{"formula": "pristine GaN (10-10) facet", "case": "surface N atom (bonded to 3 Ga, and to Cl of the adsorbate; level with the adsorbate-free surface's top heavy atom) beside reacted Cl2 (split into Cl (on N) and Cl (on Ga)), areal coverage of 1.01 per square nanometer", "xc": "r2SCAN+rVV10", "remark": "other products may be lower", "shortest N–Ga bond length [Å]": 1.97, "N-Ga bond length (max) [Å]": 2.00, "d(N–Cl_ads) [Å]": 1.78}